Calculated properties

Crystal	Space group	Case	Theory	Remark	Result
hydrogenated amorphous silicon nitride (SiN:H) with 20% H (modelled as Si44N62H26)	-	reaction Si-H + H2O → Si-OH + H2 of one molecule with one Si-H bond, at one 1.48 Å bond picked as typical, with the attacked Si bonded to H at 1.48, N at 1.73, N at 1.74 and N at 1.81 Å, and the leaving H to 1 Si	r²SCAN+rVV10	this method missed its lab check on reaction energies; the glass is a bond-switching model	reaction energy (relative to the gas-phase molecule and pristine glass, by-product in the gas phase, negative if exothermic) -1.08 eV
amorphous SiO2 with 4.1 OH per nm²	-	reaction [C2H3O2]* + Hf(MeCp)2Me(OMe) → Me* + [C2H3O2]Hf(MeCp)2(OMe) (Hf(MeCp)2Me(OMe) = methoxo(methyl)bis(methylcyclopentadienyl)hafnium) at a full inhibitor layer of acetic acid (bound by AcOH + OH* → C2H3O2* + H2O; 3.4 per nm²), 1.45 nm² cell, gas at 10 Pa	transition-state theory on optB88-vdW//r²SCAN+rVV10	not checked against measurements; an unconfirmed saddle; one patch of a glass that a learned potential made; the separated products may be too high; the slab has a lower form; with estimated vibrations	base-10 logarithm of the per-site net rate in s⁻¹ at 150 °C, assuming no competing reactions -13.6; base-10 logarithm of the per-site net rate in s⁻¹ at 250 °C, assuming no competing reactions -11.7; base-10 logarithm of the per-site net rate in s⁻¹ at 350 °C, assuming no competing reactions -10.3
aqueous conversion of [Ti(C6H7O7)(OH)(H2O)3]²⁺ (distorted octahedral, singlet, ligand bound by 1 alcohol O and 1 carboxyl O, protonated at carboxyl O ×3) to [Ti(C6H8O7)(OH)2(H2O)3]²⁺ (octahedral, singlet, ligand bound by 1 carboxyl O, protonated at alcohol O and carboxyl O ×3)	-	balanced by liquid water; ligand, in any protonation state: citrate	ωB97M-V/SMD//B3LYP-D4 with no outer waters	not checked against measurements	standard Gibbs energy change at 25 °C 33.3 kJ mol⁻¹
gas-phase reaction SbH2(NCO)⁻ → SbH(NCO) + H⁻	-	-	ωB97M-V//ωB97X-D3(BJ)	not checked against measurements	dissociation energy at 0 K 2.77 eV
amorphous In-Ga-Zn-O (In:Ga:Zn = 2:2:1)	-	non-defective	r²SCAN with semicore states	such values missed their lab check; a learned potential made the glass	mean absolute C_Q(¹⁷O), avg. of 8 quenched samples 3.97 MHz; lower end of the range of mean ¹⁷O C_Q magnitudes across 8 quenched samples 3.70 MHz; mean ¹⁷O QCC magnitude (C_Q, highest of 8 quenched configurations) 4.12 MHz; scatter (1σ) of the mean size of the quadrupole coupling C_Q of ¹⁷O (over 8 quenched samples) 0.15 MHz; mean size of the quadrupole coupling C_Q of ⁶⁷Zn (mean over 8 quenched samples) 21.1 MHz; mean size of the quadrupole coupling C_Q of ⁶⁷Zn (lowest of 8 quenched samples) 18.1 MHz
addition MoOCl4(g) + SiH2Cl2(g) → Mo(SiH2ClO)Cl5(g)	-	-	CCSD(T)//ωB97X-D3(BJ)	not checked against measurements; its basis overbinds saddles with such heavy atoms, so the barrier is probably too low	enthalpy barrier at 298 K with respect to the free reactants on the singlet potential energy surface 113.0 kJ mol⁻¹
pristine W(110)	-	reaction Hf(MeCp)2Me(OMe) → C14H19HfO* + H* (by C-H scission; Hf(MeCp)2Me(OMe) = methoxo(methyl)bis(methylcyclopentadienyl)hafnium) at a full inhibitor layer of (dimethylamino)trimethylsilane (bound by SiMe3(NMe2) → SiC5H14N* + ½ H2; 2.0 per nm²), lateral cell area: 1.48 nm²	optB88-vdW//r²SCAN+rVV10	not checked against measurements; the inhibitors move aside, over an unknown barrier	energy of the adsorbed products relative to the separated reactants -0.41 eV
gaseous SiCl2(NMe2)	-	name: dichloro(dimethylamido)silicon	r²SCAN-D4//ωB97X-D3(BJ)	not checked against measurements	IP_vert 7.70 eV; IE_ad 6.75 eV; VEA 0.93 eV; adiabatic electron affinity (EA_a) 2.06 eV; VDE of the anion 3.01 eV
pristine Cu(111)	-	inhibitor layer of acetone (bound by acetone → C3H5O* + ½ H2), lateral cell area: 1.48 nm²	optB88-vdW//r²SCAN+rVV10	r2SCAN+rVV10 missed its lab check on layers' densities and losses; the full layer is unfavourable at 200 °C and 100 Pa	differential reaction energy per molecule between coverages of 4 and 4.7 nm⁻² 0.10 eV; differential reaction energy per molecule between coverages of 4.7 and 5.4 nm⁻² 0.75 eV
Na–Cs pair (neutral atoms, isolated)	-	lowest-lying state found, measured from the free-atom dissociation limit	scalar-relativistic ωB97M-V	not checked against measurements	interaction energy at a separation of 1.2 Å 52.94 eV; interaction energy at a separation of 1.3 Å 38.32 eV; interaction energy at a separation of 1.4 Å 28.01 eV; interaction energy at a separation of 1.5 Å 20.48 eV; interaction energy at a separation of 1.6 Å 14.92 eV; interaction energy at a separation of 1.8 Å 7.864 eV
near-interface N dangling bond back-bonded to three Ga for SiO2 on polar GaN faces	-	1.0 Å into the GaN from interface 2, the N face, (000-1), of GaN against SiO2, total charge 0, reaction: N• + H2 → N-H + H	LC-ωPBE	one path at one site in one model; the reactants have a lower arrangement; the products have a lower arrangement; not checked against measurements	ΔE = E_final − E_initial -0.72 eV
free-standing h-BN monolayer with one B vacancy and one Rh adatom, at 4% biaxial tensile strain	-	-	r²SCAN+rVV10	not checked against measurements; leaving the opening costs more	penetration barrier through the sheet from the landing site 1.52 eV
bare Rh(111) surface	-	surface Rh atom (bonded to H and 9 Rh, and to C of the adsorbate; level with the adsorbate-free surface's top heavy atom) beside intact adsorbed Ta(NMe2)5, coverage 1.01 × 10¹⁴ cm⁻²	r²SCAN ΔSCF on r²SCAN+rVV10 geometries	its lab check passed, but had no case like this; at best metastable, as a reacted form is lower	BE(Rh 3d5/2) relative to the Fermi edge with single-line experimental calibration 306.91 eV; binding energy offset of the rhodium 3d5/2 photoemission peak from the substrate's own peak -0.31 eV; Rh 3d5/2 core-level shift excluding final-state screening, relative to the same line of the substrate -0.39 eV; final-state (screening) contribution to the Rh 3d5/2 binding energy shift from the substrate line 0.08 eV
c-boron nitride	-	substitutional Ta on the B site (Ta_{B}), 1×10²⁰ cm⁻³ of defects in the +2 charge state, neglecting phonon-carrier scattering	PBEsol (partly with r²SCAN force constants) + T-matrix and Boltzmann transport	the same calculation in r2SCAN missed its lab check on dopants that give free carriers; from a small supercell, whose images affect the defect strongly	⟨τ_ph-def⁻¹⟩ at 3 THz (mass difference only) 9.6 ns⁻¹; ⟨τ_ph-def⁻¹⟩ at 4 THz (mass difference only) 85 ns⁻¹; ⟨τ_ph-def⁻¹⟩ at 6 THz (mass difference only) 520 ns⁻¹; ⟨τ_ph-def⁻¹⟩ at 8 THz (mass difference only) 110 ns⁻¹; ⟨τ_ph-def⁻¹⟩ at 12 THz (mass difference only) 54 ns⁻¹; ⟨τ_ph-def⁻¹⟩ at 16 THz (mass difference only) 58 ns⁻¹
dissociation of adsorbed CH3C(CH)CHC(CH3)CH2O into adsorbed CH3C(C)CHC(CH3)CH2O and H on Ru(10-11)	-	-	optB88-vdW//rev-vdW-DF2	not checked against measurements	energy of reaction with all species adsorbed separately -0.44 eV
titanium aluminide	P4/mmm, #123	O hopping between interstitial positions, direction of slowest transport, nearly the same in all directions	r²SCAN + harmonic transition-state theory	not checked against measurements; run without spin, though r2SCAN would give the crystal moments; a lower path may have been missed; reaching this path from the most stable site may cost more	base-10 logarithm of the diffusivity D (m²/s) at 100 °C -24.0; base-10 logarithm of the diffusivity D (m²/s) at 400 °C -15.9; base-10 logarithm of the diffusivity D (m²/s) at 800 °C -12.2; diffusion E_a (local Arrhenius slope, 400 °C) 1.33 eV; log10 D_0 (D_0 in m²/s, T = 400 °C) -6.0